Simulation summary

With PBEsol on r2SCAN geometries, we obtain for vacancy-assisted silicon migration in tetragonal Ru2Al3 (I4/mmm) (starting from Si on Ru's site and a vacancy of Ru, whose lowest pair has Si moved to Al's site) (remark: the same calculation in r2SCAN missed its lab check; may not be converged with the cell's size; an upper bound) an activation energy of diffusion at a fixed vacancy concentration of 2.04 eV.
Calculations on a C atom (bonded to H, 2 C and Hf, and to Hf of the surface) of intact adsorbed HfCp(NMe2)3 on hydroxylated m-HfO2(001) at a bridging OH coverage of 7.6 nm⁻² (coverage 0.95 per nm²) with r2SCAN ΔSCF on r2SCAN+rVV10 geometries (remark: its lab check passed, but had no case like this; partly dissociated, with a bond stretched by over 18%; at best metastable, as a reacted form is lower) yield a core-level C 1s binding energy (from the vacuum level of the adsorbate-free surface, calibrated to one measured line) of 288.67 eV.
With r2SCAN+rVV10, we obtain for an O atom (in C3H9O4Si; bonded to C and Si; accepting an H bond from O) of the adsorbed product of the step O-SiHMe(OEt)* + O3 → O-SiMe(OEt)(OOOH)* (earlier: SiHMe(OEt)2 binds at O-H and loses OEt as EtOH) on SiO2(101) (α-cristobalite, single SiOH: 4.9 nm⁻²) (coverage 0.61 per nm²) (remark: the product may have lower forms) a bond length O-C of 1.45 Å, a bond length O-Si of 1.64 Å, a hydrogen-bond length from H to its acceptor (accepted from O) of 1.72 Å and a height above the adsorbate-free surface's top heavy atom of 1.3 Å.
Calculations on the reaction Sc(MeCp)3(g) + SiH3CH3(g) → ScSi(s) + 3 cyclo[C(CH2)CHCHCHCH](g) + 5/2 H2(g) + CH4(g) with CCSD(T) with measured sublimation enthalpies and rev-vdW-DF2's formation energy of the solid yield a reaction enthalpy at 298 K of 5.06 eV.
With HSE06 on r2SCAN geometries, we obtain for an O atom (bonded to 1 In and 3 Zn; 3.79 Å from the defect) at interstitial H (charge -1; as a hydroxyl; nearest metals Zn at 2.3 Å, Zn at 2.5 Å, In at 2.6 Å, In at 2.6 Å and In at 2.8 Å) in amorphous indium zinc oxide with an atomic In:Zn ratio of 1:2 (remark: such values missed their lab check; a learned potential made the glass; it may ionize in a larger cell; metals trap two of the electrons, and in HSE06 such forms are almost never as stable as charge +1; includes a lasting rearrangement of the glass) a quadrupole coupling C_Q of ¹⁷O of 1.27 MHz.
With r²SCAN, we obtain for a Zn atom (bonded to 3 O; to 4 O without the defect; 2.43 Å from the defect) at an O vacancy holding one H (charge +1; as H on metal; the missing O was bonded to 5 Zn; nearest metals Zn at 2.1 Å, Zn at 2.1 Å, Zn at 2.4 Å, Zn at 2.4 Å and Zn at 2.8 Å) in amorphous Ga-Zn oxide (Ga:Zn = 1:5) (remark: such values missed their lab check; a learned potential made the glass) a quadrupole coupling C_Q of ⁶⁷Zn of 53.1 MHz and a field-gradient asymmetry η of 0.60.
With ωB97X-D3(BJ), we obtain for the saddle point for the gas-phase RhF6 + CH3OH → Rh(CH3O)F5 + HF protonolysis reaction (doublet path) (remark: spin-contaminated) a Rh-F distance (breaking bond) of 2.19 Å, a Rh-F Mayer bond order (breaking bond) of 0.27, a H-O distance (breaking bond) of 2.33 Å, a H-O Mayer bond order (breaking bond) of 0.00, a Rh-O distance (forming bond) of 2.50 Å and a Rh-O Mayer bond order (forming bond) of 0.29.
Calculations on CH3CCHCCH(a) → CH3CCHC(a) + CH(a) at the Al-terminated Ni2Al3(10-11) surface with r2SCAN+rVV10//rev-vdW-DF2 (remark: the same calculation in rev-vdW-DF2 missed its lab check) yield an activation barrier from the adsorbed reactant of 1.41 eV.
Calculations on the reaction Al(CH3)3* → Al(CH3)2* + CH3* on Al-terminated RuAl(100) precovered with 13.0 F per nm² (1.07 nm² cell) with harmonic transition-state theory on RPBE//rev-vdW-DF2 (remark: the surface itself rearranges; the layer rearranges into a higher form than its reference, and a lower one may exist; an earlier saddle may be higher; the reactant is unbound in this method, so this means little) yield a log10 of the forward rate constant in s⁻¹ (200 °C) of 10.0, a log10 of the forward rate constant in s⁻¹ (300 °C) of 10.3 and a log10 of the forward rate constant in s⁻¹ (400 °C) of 10.6.
Calculations on Fe on Ga's site next to Zn on Ga's site in beta-Ga2O3 (C2/m) (charge -1, spin 5/2, on the Ga site with 4 O at a mean 1.84 Å and the Ga site with 6 O at a mean 2.00 Å, about C1 symmetry, nucleus: Ga with 6 O at 1.89 to 2.09 Å, 3.02 Å from the atom with the most spin) with HSE06 yield a quadrupole coupling eQVzz/h of ⁶⁹Ga of -13.0 MHz, a field-gradient asymmetry η of 0.79, a net spin on the atom (in its Voronoi cell) of 0.005 electrons, a net s spin on the atom (in its PAW sphere) of 0.002 electrons, a net p spin on the atom (in its PAW sphere) of 0.003 electrons and a net d spin on the atom (in its PAW sphere) of 0.001 electrons.
Calculations on the recoil ejection of Si(OH) from the surface of amorphous Si2N2O with 1.7 NH2, 3.4 OH and 3.4 NH per nm² (kick along the outward normal to the group Si(OH) as a whole, which has 1 Si-O and 2 Si-N bonds to the surface and whose Si lies 2.26 Å below the highest atom, 1.18 nm² cell at 0 K, one trajectory after a recoil of 21.47 eV, the departing fragment being the kicked atoms with any ligands that hung on them, less any that have broken away) with r2SCAN molecular dynamics (remark: a learned potential made the glass) yield a force pulling the departing fragment back (at 67.68 fs) of 2.38 eV/Å, a force pulling the departing fragment back (at 87.48 fs) of 0.10 eV/Å, a force pulling the departing fragment back (at 105.2 fs) of 2.27 eV/Å and a force pulling the departing fragment back (at 126.77 fs) of 2.48 eV/Å.
With HSE06, we obtain for the (V_O–Hf_La) defect complex in hexagonal La2O3 (in its lowest form at each charge) (remark: not checked against measurements) a lowest principal value of the elastic dipole (positive if it expands the crystal) (charge +1, Fermi level at the valence band top) of -5.6 eV, a middle principal value of the elastic dipole (positive if it expands the crystal) (charge +1, Fermi level at the valence band top) of -4.0 eV and a highest principal value of the elastic dipole (positive if it expands the crystal) (charge +1, Fermi level at the valence band top) of 0.7 eV.
Calculations on the reaction Si-H + H2S → Si-SH + H2 of one molecule with one Si-H bond in hydrogenated amorphous silicon carbide (SiC:H) with 42% H (modelled as Si40C44H60) (at one 1.48 Å bond picked as typical, with the attacked Si bonded to 1 H, 1 C and 2 Si, and the leaving H to 1 Si) with transition-state theory on r2SCAN+rVV10 (remark: not checked against measurements; the glass is a bond-switching model; may be several orders of magnitude too high; no tunnelling or back reaction) yield a log10 of the rate constant in s⁻¹ (once the molecule is beside the bond, 25 °C) of -27.2 and a log10 of the rate per bond in s⁻¹ (in equilibrium with the gas at 1 bar, 25 °C) of -37.4.
Calculations on polar orthorhombic (Pca21) Hf0.5Zr0.5O2 with Zn on 3.12% of the cation sites and compensating vacancies on 1.56% of the O sites (clamped to the polar phase's (111) plane at +2% biaxial strain, in its own lowest orientation, one quasi-random Zr16Hf15ZnO63 cell) with r2SCAN+rVV10 yield a volume per cation site of 34.32 Å³ and a mean in-plane stress (positive if tensile) of 6.7 GPa.
Calculations on the reactant complex of the gas-phase ligand exchange Pt(CH3)2(cod) + Al(CH3)2Cl → Pt(CH3)(cod)Cl + Al(CH3)3 (singlet; cod: 1,5-cyclooctadiene) with ωB97M-V//ωB97X-D3(BJ) (remark: not checked against measurements) yield an enthalpy at 298 K relative to the separated reactants of -66.5 kJ/mol.
With PBE0-D3(BJ)//ωB97X-D3(BJ), we obtain for the gas-phase dissociative ionization e⁻ + LaCl2(OSiMe3) → LaCl2⁺ + OSiMe3 + 2 e⁻ (remark: not checked against measurements) a thermochemical threshold energy at 0 K of 11.50 eV.
With LAK on r2SCAN geometries, we obtain for an O atom (bonded to 2 In and 1 Ga; 3.29 Å from the defect) at an O vacancy holding one H (charge +1; as H on metal; the missing O was bonded to 3 In and 1 Ga; nearest metals Ga at 1.9 Å, In at 2.3 Å, In at 2.6 Å, In at 2.7 Å and Ga at 3.6 Å) in amorphous indium gallium oxide with an atomic In:Ga ratio of 1:1 (remark: such values missed their lab check; a learned potential made the glass) a quadrupole coupling C_Q of ¹⁷O of 1.61 MHz.
Calculations on an O atom (bonded to 2 Ga and 1 Zn; 3.55 Å from the defect) at interstitial H (charge -1; as H on metal; nearest metals Ga at 1.6 Å, Ga at 2.5 Å, Zn at 2.6 Å, Ga at 2.9 Å and Ga at 3.1 Å) in amorphous Ga-Zn oxide (Ga:Zn = 2:1) with HSE06 on r2SCAN geometries (remark: such values missed their lab check; a learned potential made the glass; usually not the lowest form at this charge; the sign means little, as η is near 1) yield a quadrupole coupling C_Q of ¹⁷O of 4.57 MHz.
With HSE06 (partly with r2SCAN force constants) + T-matrix and Boltzmann transport, we obtain for a Li_Si center in zinc-blende SiC (charge -1, 2 unpaired electrons, no free-carrier scattering, 1e20 defects/cm³) (remark: the same calculation in r2SCAN missed its lab check on dopants that give free carriers; the defect's scattering is probably a little low; leaves out scattering by the defect's spin or reorientation; may not be converged in the phonon mesh; rough, as its electronic state depends on the k-points) a lattice thermal conductivity at 300 K (with only the defect's force-constant change) of 222 W/(m K).
Calculations on the surface reaction Si2Cl6* → SiCl2SiCl3* + Cl* over Si-terminated CoSi2(111) with a preadsorbed cyclopentadienyl density of 3.4 per nm² (1.49 nm² cell) with harmonic transition-state theory on RPBE//rev-vdW-DF2 (remark: the surface itself rearranges; the search may have missed a lower arrangement of the layer; the barrier may be too low, as DFT didn't follow the whole path; may be too fast, as any rise to the separated fragments isn't counted) yield a log10 of the reaction probability per collision from the gas (300 °C, if the layer doesn't block it) of -23.1.
Calculations on the band of the bend of OH bonded to two Al (mixed with the bend of OH bonded to two Al and Ru; the lower in wavenumber of 2 such; one mode per cell) at the reacting site after the step O-H* + Ru(EtCp)2 → O-Ru(EtCp)* + EtCpH on hydroxyl-terminated α-Al2O3(0001) (15.3 μ-OH/nm²) (1.4 nm² cell) with r2SCAN+rVV10 (remark: such values missed their lab check in r2SCAN+rVV10; the product may have lower forms; less sure, as it couples to atoms that were held) yield a harmonic wavenumber of 595 cm-1.
Calculations on the (Si_Zr–F_O) defect complex in monoclinic ZrO2 (P21/c) (charge 0, spin 1/2, on the O site with 4 Zr at a mean 2.21 Å, about C1 symmetry, nucleus: O with 1 Si at 1.68 Å and 2 Zr at 2.15 Å, 1.68 Å from the atom with the most spin) with HSE06 (remark: this charge is never the stable one) yield an isotropic ¹⁷O hyperfine coupling a of -28.3 MHz, an axial ¹⁷O hyperfine coupling b (A∥ = a + 2b) of -7.95 MHz, a quadrupole coupling eQVzz/h of ¹⁷O of 2.38 MHz, a field-gradient asymmetry η of 0.85, a net spin on the atom (in its Voronoi cell) of 0.046 electrons and a net s spin on the atom (in its PAW sphere) of 0.003 electrons.
With r²SCAN, we obtain for a free-standing 1.7 nm diameter [100] nanowire of tetragonal TaP (I41md) (48 atoms per repeat, as Ta24P24) (remark: this method missed its lab check on elements' work functions; magnetic here, unlike the bulk, perhaps spuriously) a work function of 4.21 eV.
Calculations on an ordered monolayer of the phosphonic acid C10H6F17O3P (R-PO(OH)2 → RPO3H* + H*, R = 1H,1H,2H,2H-perfluorodecyl, H* on a surface anion) on bare rutile GeO2(110) (2.24 molecules per nm², 2 per cell) with BEEF-vdW on rev-vdW-DF2 geometries (remark: this kind of calculation missed its lab check; sensitive to the slab's thickness; such changes were mostly too negative; protons moved, so the layer isn't quite the equation's product) yield a change in work function on coating (the step in the vacuum level, with no band bending) of -0.80 eV.